Al_2/SiO2(101) (α-cristobalite, 2.4 OSiMe3 nm⁻², 2.4 OH nm⁻²), lowest heaped or upright form by r²SCAN+rVV10 (remark: may include a change of the surface itself; an atom lies within the surface) -> shortest Al-Al distance within the cluster 2.73 Å, shortest distance to a surface O atom 2.10 Å, net Bader charge on the cluster 0.31 e, net Hirshfeld spin moment on the cluster 1.5 μB, adhesion energy against the free cluster frozen in this shape (positive if bound) 0.66 eV